DFT results

Al2As3Ga2Sb (Pmm2) by GFN1-xTB (tight binding) => polycrystalline longitudinal sound velocity 4.458 km/s, speed of sound (shear waves, polycrystal) 2.254 km/s, θD from elastic constants 261.3 K